DFT results

Hf6CoP2 in No. 157 by PBEsol+DMFT -> largest paramagnetic-state d-shell local moment at long times 0.075 μ_B, largest unscreened (instantaneous) d-shell local moment 1.424 μ_B
Sc2Te3 (scandium(III) telluride) in No. 70, (001)-oriented surface, thickness t = 12.2 Å by HISS -> computed direct gap E_g,dir 1.671 eV
Al6PAs5 in No. 8 by rSCAN -> computed largest gap near E_F 1.778 eV, computed electronic gap between occupied and empty levels 1.778 eV
NaSr3Be3B3O9F4 in R3m, neutral F interstitial, 46-atom cell by DFT (r2SCAN) -> displacement d_max of the most displaced host atom 0.400 Å